First-principles data

1. Fe4PdZr (space group F-43m, cubic): r2SCAN magnetization M 1.60 Bohr magnetons per atom
2. Al3Fe2Mn (space group Cmmm, orthorhombic), with the lattice vectors of MnFe2Ga3: HSE06 magnetization M 0.00 Bohr magnetons per atom
3. Au5V (space group P2/m, monoclinic), +1.5% (001) biaxial strain, out-of-plane dimension fixed: optB88-vdW magnetization M 0.00 Bohr magnetons per atom
4. GaMnRh2 (space group Fm-3m, cubic), -1.5% strain applied along the [001] axis: HSEsol magnetization M 1.17 Bohr magnetons per atom
5. Sc2CoAg (space group P4/mmm), at 6 GPa: r2SCAN magnetization M 0.15 Bohr magnetons per atom
6. Ni3Rh2 (space group Immm, orthorhombic), (100) biaxial strain, ε = -1.5%: optB88-vdW magnetization M 0.21 Bohr magnetons per atom
7. LaNdPt6Rh4 (space group Immm, orthorhombic): r2SCAN magnetization M 0.25 Bohr magnetons per atom
8. Pt2Se4Te2Ti (space group P-3m1, trigonal), -2% strain applied along the [11-20] axis: r²SCAN+rVV10 magnetization M 0.03 Bohr magnetons per atom
9. Cl2FeO2Sr2 (space group I4/mmm, tetragonal): PBEsol magnetization M 0.47 Bohr magnetons per atom
10. FeMnSe2 (space group P-4m2, tetragonal), with the lattice vectors of MnFeS2: rVV10+SOC (remark: doubtful) magnetization M 0.25 Bohr magnetons per atom
11. Cd2ClI5Mn (space group Cm, monoclinic): LDA+U magnetization M 0.56 Bohr magnetons per atom
12. Ni5Pt (space group Cmmm, orthorhombic): HSE06 magnetization M 0.78 Bohr magnetons per atom
13. CoPt2 (space group Immm, orthorhombic): LDA magnetization M 0.84 Bohr magnetons per atom
14. Al2Co4GeIn (space group Pmmm, orthorhombic): PBEsol magnetization M 0.20 Bohr magnetons per atom
15. MnPbPd2 (space group Fm-3m, cubic), (001) biaxial strain, ε = +2.4%: LAK magnetization M 1.12 Bohr magnetons per atom
16. CrNa2Se4Ti (space group P2/m, monoclinic): PBEsol magnetization M 0.50 Bohr magnetons per atom
17. Ba2FeO6Ta (space group Fm-3m, cubic): MN15-L (remark: not the ground state) magnetization M 0.50 Bohr magnetons per atom
18. CoPt2Ni (space group P2/m), +2.4% biaxial strain in the (001) plane: r²SCAN+SOC magnetization M 0.84 Bohr magnetons per atom
19. F4FeLi (space group Cmmm, orthorhombic), +0.8% strain applied along the [100] axis: r²SCAN+rVV10 magnetization M 0.00 Bohr magnetons per atom
20. FePt2 (space group Immm, orthorhombic): HSE06 (remark: doubtful: it relaxed to a cell whose proportions differ from the given one's by over 8%) magnetization M 1.41 Bohr magnetons per atom
21. BaRu2Sn (space group R-3m, rhombohedral): r2SCAN magnetization M 0.38 Bohr magnetons per atom
22. Ni4O8SiSn (space group F-43m, cubic), at a pressure of 2 GPa: r2SCAN magnetization M 0.57 Bohr magnetons per atom
23. HfN4VZr2 (space group Pmmm, orthorhombic): r2SCAN magnetization M 0.27 Bohr magnetons per atom
24. F2Fe2OPb2S2 (space group I4/mmm, tetragonal), at a pressure of 2 GPa: r²SCAN+rVV10 magnetization M 0.89 Bohr magnetons per atom